First-principles data

With HSE06-D3(BJ)//r2SCAN+rVV10, we obtain for the reaction MoO2Cl2 → MoO2Cl* + Cl* at a full inhibitor layer of (dimethylamino)trimethylsilane (bound by SiMe3(NMe2) + F* → C2H6N* + SiC3H9F; 2.5 per nm²) on F-terminated amorphous HfO2 (6.7 F nm⁻²) (1.19 nm² cell) (remark: not checked against measurements; from a constrained structure, not a true saddle; one patch of a glass that a learned potential made; the slab has a lower form) a ΔE‡ relative to the separated reactants of -0.97 eV, an activation barrier from the adsorbed state of 0.41 eV and a ΔE‡ shift of the TS level by the inhibitor (inhibited − uninhibited, best site on each) of 0.09 eV.